Computed values

formula, case, functional, remark, "core-level Hf 4f7/2 binding energy (from the vacuum level of the adsorbate-free surface, calibrated to one measured line) [eV]"
a-HfO2 (6.7 OH/nm²), "surface Hf atom (bonded to 6 O, and to I of the adsorbate; 3.2 Å below the adsorbate-free surface's top heavy atom) beside reacted HI (split into I (on Hf) and H (on O)), θ = 0.84 nm⁻²", PBEsol ΔSCF on r2SCAN+rVV10 geometries, "its lab check passed, but had no case like this; one small patch, and a learned potential made the glass; its calibration, in a metal, may not carry over; other products may be lower; less sure for a transition metal in a compound", 20.41
α-cristobalite SiO2(101) surface with 4.9 single silanol groups per nm², "Hf atom (in C3H10HfNO2; bonded to 2 O and N, and to 2 O of the surface) of the adsorbed product of the step O-Hf(NEtMe)2(OH)* + H2O → O-Hf(NEtMe)(OH)2* + HNEtMe (earlier: Hf(NEtMe)4 binds at O-H and loses NEtMe as HNEtMe, then H2O replaces the grafted group's NEtMe with OH, releasing HNEtMe), θ = 0.61 nm⁻²", PBEsol ΔSCF on r2SCAN+rVV10 geometries, "its lab check passed, but had no case like this; its calibration, in a metal, may not carry over; the product may have lower forms; less sure for a transition metal in a compound", 21.84